Computed values

When trigonal Cr3TeBr7 (space group P3m1, No. 156) is calculated with r2SCAN+rVV10, the theoretical offset of the lowest direct gap above the band gap Eg in a free-standing single layer is 0.19 eV, the monolayer ionization potential is 6.63 eV, the vacuum level difference across the freestanding monolayer is 0.08 eV, the theoretical bandgap difference ΔEg (isolated layer minus bulk crystal) is 0.20 eV and the net magnetic moment per unit area of a freestanding monolayer is 19.0 μB per nm².

We ran r2SCAN+rVV10 on Ni3Cr2S6 (space group R-3) and found that its calculated density is 4.69 g/cm³ and its E_coh is 4.43 eV per atom.